| Crystal | Space group | Theory | Result |
|---|---|---|---|
| monoclinic CuBeGaSe3 (copper beryllium gallium selenide) | Cm, monoclinic | r²SCAN | hole effective mass along the b axis 0.30 m_e; hole effective mass along the c axis 1.5 m_e; hole effective mass perpendicular to the bc plane 32 m_e |
| tetragonal SrCa2Ti2O7 (strontium calcium titanium oxide) | P4_2/mnm, tetragonal | r²SCAN | m* of holes parallel to the (001) plane 5.4 m_e; hole effective mass along the c axis 8.7 m_e |
| tetragonal intermetallic Zr2Ni2AlBi | I-42d, tetragonal | r²SCAN | m* of holes parallel to the (001) plane 1.8 m_e; hole effective mass along the c axis 3.0 m_e |
| trigonal TlAgTcCl6 (thallium silver technetium chloride) | P-31c, trigonal | r2SCAN+rVV10 | m* of holes parallel to the (001) plane 4.5 m_e; hole effective mass along the c axis 4.2 m_e |